Calculated properties

DFT-r2SCAN predicts that LiScIrSn (space group F-43m, cubic) has a cell volume per atom of 17 Å3/atom.
DFT-r2SCAN gives Cs2NaTa(O2)4 (space group I-42m, tetragonal) a cell volume per atom of 17 Å3/atom.